DFT results

r²SCAN run on Ca2YPt (space group P4mm) finished: mean Bader atomic volume of calcium = 21.3 Å³, mean Bader atomic volume of yttrium = 40.0 Å³, mean Bader atomic volume of platinum = 39.2 Å³
r2SCAN+rVV10 run on C16H13BrN2O3 (space group Cc) finished: mean Bader atomic volume of carbon = 10.2 Å³, mean Bader atomic volume of hydrogen = 5.6 Å³, mean Bader atomic volume of oxygen = 16.3 Å³, mean Bader atomic volume of nitrogen = 12.2 Å³, mean Bader atomic volume of bromine = 36.2 Å³
r2SCAN+U run on NpPdNi₂O₈ (space group #65) finished: mean Bader atomic volume of nickel = 8.1 Å³, mean Bader atomic volume of palladium = 10.7 Å³, mean Bader atomic volume of neptunium = 13.7 Å³, mean Bader atomic volume of oxygen = 11.6 Å³
r²SCAN run on RuMgF₆ (space group #163) finished: mean Bader atomic volume of magnesium = 4.6 Å³, mean Bader atomic volume of ruthenium = 10.3 Å³, mean Bader atomic volume of fluorine = 13.7 Å³
r²SCAN run on In₄AgBa (space group #63) finished: mean Bader atomic volume of barium = 27.6 Å³, mean Bader atomic volume of silver = 23.5 Å³, mean Bader atomic volume of indium = 28.1 Å³
r²SCAN run on TmAsS (space group Pnma) finished: mean Bader atomic volume of thulium = 14.1 Å³, mean Bader atomic volume of arsenic = 21.6 Å³, mean Bader atomic volume of sulfur = 24.0 Å³
r2SCAN+rVV10 run on ZrTe₅ (space group #63) finished: mean Bader atomic volume of zirconium = 14.6 Å³, mean Bader atomic volume of tellurium = 37.2 Å³
r²SCAN run on RhNi₂CaB (space group #123) finished: mean Bader atomic volume of calcium = 11.4 Å³, mean Bader atomic volume of nickel = 13.8 Å³, mean Bader atomic volume of rhodium = 18.5 Å³, mean Bader atomic volume of boron = 7.8 Å³
r2SCAN+rVV10 run on Cs2Rb2OI2 (space group I4/mmm) finished: mean Bader atomic volume of cesium = 41.2 Å³, mean Bader atomic volume of rubidium = 27.7 Å³, mean Bader atomic volume of oxygen = 20.2 Å³, mean Bader atomic volume of iodine = 60.0 Å³
r²SCAN run on Hg₃KRb₂F₁₂ (space group #12) finished: mean Bader atomic volume of rubidium = 27.2 Å³, mean Bader atomic volume of potassium = 19.3 Å³, mean Bader atomic volume of mercury = 17.1 Å³, mean Bader atomic volume of fluorine = 16.5 Å³
r2SCAN+U+rVV10 run on TcFe₂Br₈ (space group #12) finished: mean Bader atomic volume of iron = 14.1 Å³, mean Bader atomic volume of technetium = 13.9 Å³, mean Bader atomic volume of bromine = 35.1 Å³
r²SCAN run on Ga₄PbCaO₈ (space group #44) finished: mean Bader atomic volume of calcium = 11.9 Å³, mean Bader atomic volume of lead = 23.5 Å³, mean Bader atomic volume of gallium = 8.8 Å³, mean Bader atomic volume of oxygen = 15.1 Å³
r²SCAN run on PtLaP (space group #194) finished: mean Bader atomic volume of lanthanum = 20.4 Å³, mean Bader atomic volume of platinum = 23.4 Å³, mean Bader atomic volume of phosphorus = 19.9 Å³
r²SCAN run on La3Sn2O (space group Pnma) finished: mean Bader atomic volume of lanthanum = 25.0 Å³, mean Bader atomic volume of tin = 47.6 Å³, mean Bader atomic volume of oxygen = 14.8 Å³
r2SCAN+U run on CoMgGeO₄ (space group #74) finished: mean Bader atomic volume of magnesium = 5.4 Å³, mean Bader atomic volume of cobalt = 9.0 Å³, mean Bader atomic volume of germanium = 6.2 Å³, mean Bader atomic volume of oxygen = 13.2 Å³
r²SCAN run on Rb2Zn(N3)4 (space group Pca21) finished: mean Bader atomic volume of rubidium = 27.3 Å³, mean Bader atomic volume of zinc = 11.0 Å³, mean Bader atomic volume of nitrogen = 15.2 Å³